Computed values

- ZnAu2(CN)8·8H2O (#2): HSE calculated band gap 5.55 eV
- Nb3SeI3Br3Cl (#156): HSE calculated band gap 1.49 eV
- Cs2SrCaF6 (P4/mmm): HSE calculated band gap 8.67 eV
- barium manganese chloride (BaMnCl6) (#15): r2SCAN+U+rVV10 calculated band gap 1.06 eV